DFT results

compound, system, theory, result
product complex of the gas-phase protolysis ScCp2Cl + HI → ScCpClI + CpH, singlet, ωB97X-D3(BJ), length of the Sc–C bond that is cleaved in the reaction 2.73 Å; Sc-C Mayer bond order (bond broken by the reaction) 0.68; length of the H–I bond that is cleaved in the reaction 3.39 Å; H-I Mayer bond order (bond broken by the reaction) 0.00; r(Sc–I) for the bond made in the reaction 2.71 Å; MBO(Sc–I) for the bond formed during the reaction 0.98
gaseous Sc(iPr)Cl2, name: dichloro(isopropyl)scandium, ωB97X-D3(BJ), scandium–carbon distance (centre to ligand) 2.111 Å; scandium–chlorine distance (centre to ligand) 2.306 Å; min ∠C-Sc-Cl 114 deg; widest angle at scandium between Sc–C and Sc–Cl bonds 116 deg; Cl–Sc–Cl angle 129 deg